Calculated properties

| Formula | Space group | System | Functional | Remark | Result |
|---|---|---|---|---|---|
| orthorhombic CaAl2Te2Se2 | #30 | - | GGA-PBEsol | - | orientationally averaged effective hole mass (harmonic average) 0.569 m_e; modulus of rigidity (Hill average) 17.70 GPa; modulus of elasticity (Hill average) 44.86 GPa; Poisson's ratio (Voigt–Reuss–Hill average) 0.267; polycrystalline longitudinal sound velocity 3.558 km/s |
| tetragonal InBN2 | #115 | +1.5% biaxial strain in the (110) plane | PET-MAD-S 1.6 (machine-learned potential) | - | elastic strain energy 4.870 meV per atom; average in-plane stress (tensile positive) 5.175 GPa |
| rhombohedral BaIrGa2 | #166 | - | PET-OMat-S (machine-learned potential) | without LO-TO splitting | top zone-centre optical mode 192 cm^-1 |
| monoclinic Mg2Zn2HfSnO8 | #12 | - | r2SCAN+rVV10 | - | atomic volume 11 Å^3/atom |
| cubic LaFeF6 | #225 | -0.8% biaxial strain in the (110) plane | CAM-B3LYP | - | atomic volume 19 Å^3/atom |
| Mg2Hf2Pd | I4/mmm | - | r²SCAN | - | wavenumber of the lowest-lying optical phonon at the Brillouin zone centre (negative if imaginary) 67.32 cm^-1 |
| Ni2In3 | P-3m1 | -0.8% uniaxial strain along [11-20] | GGA-PBEsol | - | electronic DOS in a window of about ±0.2 eV centered on the Fermi energy 0.330 states/eV per atom; elastic strain energy 0.379 meV per atom; uniaxial tensile stress (negative in compression) -0.974 GPa |
| NaBa2TaO5 | Immm | - | r2SCAN+D3(BJ)-ATM | doubtful: it includes the strain energy of another functional's geometry | enthalpy of formation -2.9 eV/atom |
| cubic vanadium(IV) sulfide | #205 | on the lattice of MnS2 | r2SCAN+rVV10 | - | magnetic moment 1.0 μB/atom |
| orthorhombic LaGaTe2 | #26 | - | DFT-LDA | - | atomic volume 28 Å^3/atom |
| BaTiAs2 | P63/mmc | +3.6% biaxial strain in the (0001) plane, other dimensions held | HSE | - | calculated bandgap 0.0 eV |
| rhombohedral Rh4SiP | #166 | - | optB88-vdW | - | electronic DOS in a window of about ±0.2 eV centered on the Fermi energy 0.501 states/eV per atom |
| monoclinic Hf5Te | #12 | - | r²SCAN | - | wavenumber of the lowest-lying optical phonon at the Brillouin zone centre (negative if imaginary) 65.03 cm^-1 |
| ilmenite NiTiO3 | R-3 | -1.5% uniaxial strain along [0001] | rigid-ion Morse (force field) | not the ground state | wavenumber of the lowest-lying optical phonon at the Brillouin zone centre (negative if imaginary) 169.0 cm^-1 |
| orthorhombic ZrAuZn | #38 | - | HISS | - | atomic volume 18 Å^3/atom |
| NaLiZnSeS | Cm | - | r²SCAN | - | ε_s 9 |
| monoclinic K2Li2PtO4 | #12 | +0.5% uniaxial strain along [001] | MACE-MPA-0 (machine-learned potential) | - | wavenumber of the lowest-lying optical phonon at the Brillouin zone centre (negative if imaginary) 69.74 cm^-1 |
| tetragonal tantalum monophosphide | #109 | - | HISS | - | wavenumber of the lowest-lying optical phonon at the Brillouin zone centre (negative if imaginary) 149.8 cm^-1 |
| monoclinic PbSn5Se6 | #12 | +2.4% shear strain between [001] and [010] | HSE | - | calculated bandgap 0.0 eV |
| MgCdZn2Te3S | Cm | - | r²SCAN | - | mean S–neighbor distance (4 nearest neighbors) 2.480 Å; mean Te–neighbor distance (4 nearest neighbors) 2.719 Å |
| tetragonal SrCuBiF | #129 | - | GGA-PBEsol | - | bulk modulus 53 GPa |
| tetragonal Cs2ZnF5 | #123 | +1% biaxial strain in the (001) plane | MS-PBEl | doubtful: the average over energy may be far from the value at the Fermi level itself, and can even change the other way | electronic DOS in a window of about ±0.2 eV centered on the Fermi energy 0.891 states/eV per atom |
| rhombohedral BaAuZn2 | #160 | - | PET-OMAD-S (machine-learned potential) | - | atomic volume 24 Å^3/atom |
| Si5C3SnGe | Cm | - | GGA-PBEsol | - | mean Ge–neighbor distance (4 nearest neighbors) 2.510 Å; mean Sn–neighbor distance (4 nearest neighbors) 2.696 Å |